Simulation summary

Q: What does r2SCAN+rVV10 give for the (010) trifluoroamine oxide surface (P2₁/c)?
A: The surface energy is 0.13 J/m2.